DFT results

Rb5TbO4 (space group Pmmn) by a model fitted to full electron-phonon transport (PBEsol, on bands fitted to HSE06's) -> optimal orientation-averaged n-type S²σ from a model fitted to full e-ph matrix elements 1.4 μW/(cm K²)